When the reaction La* + 3 Cl* + 2 Htfac(g) → La vacancy + LaCl(tfac)2(g) + 2 HCl(g) (tfac = trifluoroacetylacetonate) at a top La atom (originally bonded to 8 Cl) on (10-10) LaCl3 surface (A = 1.96 nm² per surface cell) is calculated with HSE06-D3(BJ)//r²SCAN+rVV10 (remark: r2SCAN+rVV10 missed its lab check on which materials etch), the overall reaction energy per atom removed is 4.24 eV.
When a surface O atom (bonded to 2 H and Zn; donating an H bond to O; 0.6 Å above the adsorbate-free surface's top heavy atom) beside intact adsorbed acetylacetone (enol) on hydroxylated w-ZnO(0001) with a bridging OH coverage of 5.6 nm⁻² (surface coverage 0.92 nm⁻²) is calculated with r²SCAN ΔSCF on r²SCAN+rVV10 geometries (remark: the slab has an unscreened polarization field; the slab's own field lowers the top's lines by roughly 0.2 eV against the substrate's; at best metastable, as a reacted form is lower; a bond of the surface opens), the core-level O 1s binding energy (from the vacuum level of the adsorbate-free surface, calibrated to one measured line) is 536.45 eV, the core-level O 1s binding-energy shift (relative to the substrate's own line) is 3.17 eV and the initial-state part of the O 1s shift (relative to the substrate's own line) is 1.41 eV.
When an O atom (bonded to 4 In; 2.99 Å from the defect) at interstitial H (charge +1; as a hydroxyl; nearest metals Ga at 2.6 Å, In at 2.6 Å, In at 2.8 Å, In at 3.0 Å and In at 3.3 Å) in amorphous In-Ga-Zn oxide (In:Ga:Zn = 4:1:1) is calculated with HSE06 on r²SCAN geometries (remark: such values missed their lab check; a learned potential made the glass; the structure isn't a minimum in HSE06; includes a lasting rearrangement of the glass), the quadrupole coupling C_Q of ¹⁷O is 2.92 MHz.
We ran optB86b-vdW on r²SCAN geometries on In in solid solution in titanium(IV) carbide (Fm-3m, no. 225) (chemical-potential range limited by precipitation of the pure elements or by vacancies forming spontaneously, without other compounds as competing phases) (remark: not checked against measurements) and found that its equilibrium activation energy of diffusion as an interstitial, from its most stable site (Ti-rich) is 8.31 eV and its equilibrium activation energy of diffusion as an interstitial, from its most stable site (C-rich) is 8.42 eV.
When an ordered monolayer of the sulfonic acid C10H5F17O3S (R-SO3H → RSO3* + H*, R = 1H,1H,2H,2H-perfluorodecyl, H* on a surface anion) on clean GaN(10-10) surface (2.43 molecules/nm², 2 per cell) is calculated with optB88-vdW on rev-vdW-DF2 geometries (remark: not checked against measurements), the reaction energy per molecule (from the uncoated surface and the gas, negative if favourable) is -5.01 eV.
When a Ga vacancy near the interface of pseudomorphic Al0.25Ga0.75N on GaN(0001) (1.0 Å into the GaN from interface 1, the Ga face, (0001), of GaN against Al0.25Ga0.75N, at a site bonded to 4 N, Fermi level at the VBM of GaN, against α-Ga) is calculated with HISS (remark: one site in one model; the defect moves or rebonds away from this site; a hybrid's energy for a metal is a doubtful reference; not checked against measurements), the formation energy (charge +3) is 5.03 eV and the formation energy (charge +2) is 6.44 eV.
When atomic N on the Ru(10-11) surface (1.5 N atoms/nm², most stable site) is calculated with rev-vdW-DF2, the largest displacement of a host atom is 0.07 Å and the strain energy of the host lattice is 0.13 eV.
When the reaction N2H4* → 2 NH2* on Rh(211) precovered with 1.7 (MeCp) per nm² (lateral cell area: 1.78 nm²) is calculated with harmonic transition-state theory on rev-vdW-DF2 (remark: this method missed its lab check on clean surfaces' barriers; the layer has a lower arrangement that the search missed), the log10 of the forward rate constant in s⁻¹ (200 °C) is 9.0, the log10 of the forward rate constant in s⁻¹ (300 °C) is 9.7, the log10 of the forward rate constant in s⁻¹ (400 °C) is 10.2 and the log10 of the backward rate constant in s⁻¹ (300 °C, per site at unit coverages) is -10.8.
When the reaction O-Si(OEt)3* + H2O → O-Si(OH)(OEt)2* + EtOH (co-reactant's ligand exchange; following O-H* + Si(OEt)4 → O-Si(OEt)3* + EtOH; the grafted Si is bonded to two O of the surface) on hydroxylated m-HfO2(-111), OH_t = 2.3 nm⁻² and OH_br = 2.3 nm⁻² (t = terminal, br = bridging) (lateral cell area of 1.31 nm²) is calculated with ωB97M-V//r²SCAN+rVV10 (remark: not checked against measurements), the adsorption energy before reaction (negative if bound) is -1.37 eV and the reaction energy (from the separated reactants to the separated products, at the best site found) is 0.12 eV.
We ran r²SCAN+rVV10 on the etch step *Al + *NH2 + HCl(g) + H2O(g) → *Al-Cl + H2O(g) + NH3(g) (HCl turning NH2 into NH3, with H2O as the proton's relay) on AlN(10-10) with coadsorbed NH2 (one on each surface Al) and H (one on each surface N) (0.93 nm² slab model) and found that its change in the cell's outward dipole (after the step, with any gaseous product gone, from the surface before the step) is -0.26 e Å.
We ran LAK + Landauer transport on Ni substituting for Sc at the Σ3 (112)[1-10] symmetric tilt grain boundary of L1₂ Al3Sc (solute coverage of 1.22 nm⁻²) (remark: the same calculation in r2SCAN missed its lab check on pure metals' clean boundaries; may not be converged) and found that its specific resistance added to the clean boundary's is 0.24 fΩ m², its specific resistance is 2.02 fΩ m², its mean electron reflection probability is 53.1 % and its Landauer conductance per area is 0.2631 ×10¹⁵ S/m².
When HCl* → Cl* + H* on Si-terminated tetragonal WSi2(112) with 7.2 preadsorbed N atoms per nm² (lateral cell area: 1.24 nm²) is calculated with r²SCAN+rVV10//rev-vdW-DF2 (remark: the same calculation in rev-vdW-DF2 missed its lab check on clean surfaces' barriers; the saddle has no imaginary mode on a rigid slab; the surface itself rearranges), the energy of the transition state less that on the clean surface, both relative to the gas is -0.08 eV.
When Os interstitial migration in pentatitanium trisilicide (P63/mcm, no. 193) is calculated with r²SCAN, the magnetic moment of Os (in the lowest state) is 0 μB, the relaxation volume (in the lowest state) is 17.0 Å³, the shortest Os-Ti distance (in the lowest state) is 2.26 Å and the shortest Os-Si distance (in the lowest state) is 2.91 Å.
We ran ωB97M-V//ωB97X-D3(BJ) on the bimolecular oxidative-addition reaction between RuCl2(CO)2(g) and SiH2Cl2(g) producing RuH(SiHCl2)Cl2(CO)2(g) (remark: this method missed its lab check on transition metals' reaction enthalpies; a species has a lower, rearranged form; a species has a lower isomer) and found that its reaction enthalpy at 298 K is -41.9 kJ/mol, its Gibbs energy of reaction at 100 °C and 1 bar is 23.6 kJ/mol, its Gibbs energy of reaction at 200 °C and 1 bar is 41.7 kJ/mol, its Gibbs energy of reaction at 300 °C and 1 bar is 59.5 kJ/mol and its Gibbs energy of reaction at 400 °C and 1 bar is 77.3 kJ/mol.
When the reaction Ta-O-H* + GaMe3 → Ta-O-GaMe2* + CH4 (next cycle's ligand exchange; following O-H* + TaCl5 → O-TaCl4* + HCl and then O-TaCl4* + H2O → O-TaCl3(OH)* + HCl and then O-TaCl3(OH)* + H2O → O-TaCl2(OH)2* + HCl and then O-TaCl2(OH)2* + H2O → O-TaCl(OH)3* + HCl and then O-TaCl(OH)3* + H2O → O-Ta(OH)4* + HCl; the grafted Ta is bonded to one O and one OH of the surface) on (101) surface of α-cristobalite SiO2 with 4.9 Q³ silanols per nm² (lateral cell size 1.63 nm²) is calculated with RPBE//r²SCAN+rVV10 (remark: not checked against measurements; other bonds change too), the reaction energy (from the separated reactants to the separated products) is -1.02 eV, the reaction energy (from the separated reactants to the adsorbed products, before desorption) is -0.91 eV and the desorption energy of the gaseous product is -0.11 eV.
We ran HSE06 + transition-state theory with r²SCAN prefactors on hydrogen interstitial (H_i) in a-In-Al-Zn-O with In:Al:Zn = 3:1:2 (number of atoms: 154, sample index: 5) (remark: a learned potential made the glass; the activation energy is too high, to judge by measurements on In-Ga-Zn oxides) and found that its log10 of the defect's diffusivity in cm²/s (charge +1, at 100 °C) is -17.5, its log10 of the defect's diffusivity in cm²/s (charge +1, at 200 °C) is -14.2, its log10 of the defect's diffusivity in cm²/s (charge +1, at 300 °C) is -12.1 and its log10 of the defect's diffusivity in cm²/s (charge +1, at 400 °C) is -10.6.